First-principles data

Compound  Case  Functional  Remark  Atomic charge of Cu from Bader analysis [e]  net Bader charge of all ligands [e]  Displacement of the Cu atom toward the vacuum [Å]  Shortest bond distance from the Cu atom to the surface [Å]  Residual coordination number of the Cu atom to the surface
CuCl2(001)  top Cu atom (originally bonded to 4 Cl) carrying 1 NH3, 1.67 nm² cell  r2SCAN+rVV10  a lower magnetic state may exist  1.03  0.20  1.45  2.29  4